Computed values

Task: estimate the EAM (force field) result for Au2Pt3 [P-3m1] (remark: without LO-TO splitting).
Answer: maximum zone-center phonon frequency (no LO-TO splitting) 135 cm⁻¹